DFT results

| crystal | system | theory | length of the shortest bond between central W and ligand O [angstrom] | maximum centre-to-ligand W–O distance [angstrom] | smallest oxygen–tungsten–oxygen angle [deg] | maximum O-W-O angle [deg] |
|---|---|---|---|---|---|---|
| gaseous WO2(OtBu)2 | name: bis(tert-butoxo)dioxotungsten | ωB97X-D3(BJ) | 1.709 | 1.865 | 108 | 110 |